Computed values

We ran PBEsol, at 300 K with vibrations on ScAu2Al [Fm-3m] and found that its finite-temperature volume V at 300 K (DFT-PBEsol, vibrations included) is 17.50 Å³/atom. When orthorhombic cerium cobalt germanide (CeCoGe2) [Cmcm] is calculated with PBEsol, at 300 K with vibrations, the finite-temperature volume V at 300 K (DFT-PBEsol, vibrations included) is 17.75 Å³/atom.